Calculated properties

Zn segregated to the coincidence interface between Mo(110) and Ti(0001) (Γ = 1/1.05 atoms/nm², 15:14 interface supercell, twisted by 0.4°, Ti lattice strained 1.4% and -0.6%) was studied in DFT-r2SCAN (remark: not checked against measurements; an idealized interface, with no sites tried inside the Ti; the partner has distorted; may depend strongly on the coverage), where its minimum segregation energy over all sites, relative to a substitutional site in bulk Mo (negative if bound) equals -1.12 eV.
isolated Au atom on free-standing monolayer 1H-MoS2 containing a tilt grain boundary of misorientation angle 21.8° made of 5- and 7-membered rings with Mo-Mo homoelemental bonds (where the atom settles on the sheet) was studied in r2SCAN+rVV10, where its nearest-neighbour Au–S distance equals 2.63 Å.
Within optB86b-vdW, a bilayer of α-In2Se3-type Ga2Te3 (fourfold side down) on α-In2Se3-type Ga2Te3 (fourfold side up) in AcBbA CbBaC stacking (stacking listed bottom to top, anions in uppercase) (remark: not checked against measurements; rough, as the gap is nearly or fully closed; a layer's own planes slip at some shifts, so it may keep its form only by symmetry) is found to have a VBM relative to the vacuum level above of -5.219 eV and a conduction band edge Ec relative to the vacuum level on the upper side of -5.154 eV.
A Zn atom (bonded to 4 O; 3.78 Å from the defect) at interstitial H (charge +1; as a hydroxyl; nearest metals Zn at 2.6 Å, In at 2.6 Å, Ga at 2.6 Å, In at 2.7 Å and Zn at 2.8 Å) in non-crystalline InGaZnO4 was studied in DFT-r2SCAN (remark: such values missed their lab check; a learned potential made the glass; includes a lasting rearrangement of the glass), where its ⁶⁷Zn NQCC (C_Q) equals -17.4 MHz and its asymmetry parameter η of the electric field gradient tensor equals 0.74.